## monoclinic Nb<sub>6</sub>CP<sub>2</sub> (C2/m)
r2SCAN results
ρλ product along the least favorable axis: 19.2 ×10⁻¹⁶ Ω m²

## monoclinic Ti<sub>8</sub>Mo<sub>2</sub>Rh (C2/m)
r2SCAN results
ρλ product along the least favorable axis: 17.4 ×10⁻¹⁶ Ω m²

## tetragonal CoIrSi (P4/nmm)
r2SCAN results
ρλ product along the least favorable axis: 19.8 ×10⁻¹⁶ Ω m²
spin polarization P of the electric current: 45 %

## tetragonal Ni<sub>8</sub>In<sub>2</sub>Bi (P4/mmm)
r2SCAN results
ρλ product along the least favorable axis: 33.6 ×10⁻¹⁶ Ω m²

## Co4AgGa5 (P4/mmm)
r2SCAN results
ρλ product along the least favorable axis: 37.2 ×10⁻¹⁶ Ω m²

## HfTi2C3 (Immm)
r2SCAN results
ρλ product along the least favorable axis: 25.8 ×10⁻¹⁶ Ω m²

## orthorhombic NbVCoPt (Pmmm)
r2SCAN results
ρλ product along the least favorable axis: 13.2 ×10⁻¹⁶ Ω m²

## monoclinic V<sub>2</sub>CrAs<sub>4</sub> (C2/m)
r2SCAN results
ρλ product along the least favorable axis: 28.7 ×10⁻¹⁶ Ω m²
spin polarization P of the electric current: -22 %

## La2MgRh4Si3 (P-4m2)
r2SCAN results
ρλ product along the least favorable axis: 23.6 ×10⁻¹⁶ Ω m²

## MnNiP (P-62m)
r2SCAN results
ρλ product along the least favorable axis: 51.1 ×10⁻¹⁶ Ω m²

## YIn5 (Cmmm)
r2SCAN results
ρλ product along the least favorable axis: 16.1 ×10⁻¹⁶ Ω m²

## orthorhombic NbAl<sub>2</sub> (Cmcm)
r2SCAN results
ρλ product along the least favorable axis: 28.1 ×10⁻¹⁶ Ω m²

## tetragonal CaPd<sub>2</sub>AsP (I4/mmm)
r2SCAN results
ρλ product along the least favorable axis: 27.3 ×10⁻¹⁶ Ω m²

## CaMgCu2 (R-3m)
r2SCAN results
ρλ product along the least favorable axis: 19.2 ×10⁻¹⁶ Ω m²

## monoclinic Y<sub>6</sub>CO<sub>2</sub>N<sub>3</sub> (C2/m)
r2SCAN results
ρλ product along the least favorable axis: 29.9 ×10⁻¹⁶ Ω m²

## monoclinic Na<sub>3</sub>Np<sub>2</sub>HfS<sub>6</sub> (C2/m)
r2SCAN results
ρλ product along the least favorable axis: 127 ×10⁻¹⁶ Ω m²